Nb2AlC MAX phase [#194], Zn_Al defect, 1 in 8 by DFT (PBE) -> substitution energy 0.7 eV
Th3Al2 [P4/mbm], Y substituting for Th (14-fold site), 1 in 18 by AM05 (remark: doubtful: it includes the strain energy of another functional's geometry) -> substitution energy 0.3 eV
MnZn2Te3 [#8], I_Te defect (next to 2 Mn and 2 Zn), 1 in 18 by MACE-MPA-0 (machine-learned potential) -> substitution energy 0.0 eV
SnPb3TeSe3 [#8], Sb_Te defect, 1 in 4 by DFT (PBE) (remark: doubtful) -> substitution energy 0.9 eV
TaTiAl8 [#10], Ga_Al defect (site 1 of 4), 1 in 32 by PET-MAD-S 1.6 (machine-learned potential) -> substitution energy 0.2 eV
TaNb2WRu2 [P4mm], Bi substituting for Ta, 1 in 4 by PET-OMAD-S (machine-learned potential) -> substitution energy 2.9 eV
ordered YSc0.5In0.5N2 [#166], Hf_Sc defect, 1 in 4 by MACE-MPA-0 (machine-learned potential) -> substitution energy -0.4 eV
LiBO2 [#14], Cl_O defect (4-fold site), 1 in 16 by DFT (PBEsol) -> substitution energy 4.8 eV